Within DFT (LDA), a 2D sheet of CrSBr [Pmmn, #59] (N = 2 layers) is found to have a largest spin moment on one atom of 2.712 μB.

Experimentally, MnCo2Si (Fm-3m) has an ordered moment of 3.6 μB (L21, for Mn). Within DFT (LDA), Heusler MnCo2Si [Fm-3m, #225] is found to have a largest spin moment on one atom of 2.755 μB.

Within DFT-PBEsol, Ag3Cr3SeS2Te3 [Cm, #8] is found to have a largest spin moment on one atom of 2.686 μB.

Within LDA+U, As2FeAlO6 [R3m, #160] is found to have a largest spin moment on one atom of 4.239 μB.

Within PBEsol0, a neutral Sb-on-Te antisite (site 2 of 5) in Ge2Sb2Te5 [Cm] (36-atom cell) is found to have a largest spin moment on one atom of 0.288 μB.

The (010) surface of HfVO4 [Pc] (9.9 Å film) was studied in PW91, where its largest spin moment on one atom equals 1.061 μB.

The (11-20) surface plane of KCrS2 [R-3m, #166] (3.6 Å thick layer) was studied in DFT-r2SCAN, where its largest spin moment on one atom equals 3.087 μB.

The (100) surface plane of O'3-NaNiO2 [C2/m, #12] (10.1 Å thick layer) was studied in DFT-HSE06, where its largest spin moment on one atom equals 0.922 μB.